Simulation summary

A (1 1 0)-oriented surface of YMoN₃ [P2₁/m] (8.9 Å thick film) was studied in PET-MAD-S 1.6 (machine-learned potential), where its specific surface energy equals 1.0 J/m2.
Within LDA, TiMnTe₄ [P3̄m1] is found to have a DOS within ~0.4 eV of EF of 0.709 states/eV per atom, a spin polarization near EF of -10.66 % and a max. atomic spin moment ms of 2.969 μ_B.
NbN [P6̄2m] was studied in r²SCAN, where its DOS within ~0.4 eV of EF equals 0.140 states/eV per atom.
Within HSE06, CaMgBi [I4/mmm] is found to have a theoretical bandgap of 0.0 eV.